Computed values

compound	space group	case	functional	remark	result
LaLuAl₂O₆	I4̄2m	-	r²SCAN	doubtful: it includes the strain energy of another functional's geometry	formation energy from the elements -3.5 eV/atom
Re₂N	P6₃/mmc	neutral nitrogen self-interstitial, 24-atom cell	r²SCAN	-	electronic density of states near the Fermi level (within about 0.4 eV) 0.367 states/eV per atom
ScIn₂AlO₆	R3	neutral interstitial lithium atom, 40-atom cell, from the pure elements	LAK	doubtful: it includes the strain energy of another functional's geometry	formation enthalpy 0.9 eV
chalcopyrite zinc tin phosphide	-	indium on the tin site, 1 in 8	PBE	doubtful: it includes the strain energy of another functional's geometry	ΔE_sub 0.3 eV
SnSb₂Te₄	-	bismuth on the antimony site in a sheet, 1 in 8	r²SCAN	-	EA 4.2 eV
1T-tantalum disulfide	-	chlorine on the sulfur site, 1 in 18	PET-MAD-S 1.6 (machine-learned potential)	doubtful: it includes the strain energy of another functional's geometry	ΔE_sub -0.9 eV
Co2PdPt3Ni2	Amm2	-	rVV10	doubtful: it includes the strain energy of another functional's geometry	formation energy from the elements 0.0 eV/atom
ZrTiS₂Se₂	P3̄m1	neutral vacant zirconium site, 24-atom cell, from the pure elements	r2SCAN+rVV10	doubtful: it includes the strain energy of another functional's geometry	formation enthalpy 9.6 eV